- RbSc5Te8 [C2/m], at 600 K: r2SCAN+rVV10 lattice thermal conductivity (kL) 0.60 W m⁻¹ K⁻¹, isotopically pure κph 0.60 W m⁻¹ K⁻¹, lattice thermal conductivity including grain-boundary scattering (100 nm grains) 0.54 W m⁻¹ K⁻¹, phonon thermal diffusivity 0.46 mm²/s, ρc_v 1.31 MJ/(m³ K), mode-heat-capacity-weighted average anharmonic linewidth as a percentage of frequency 6.9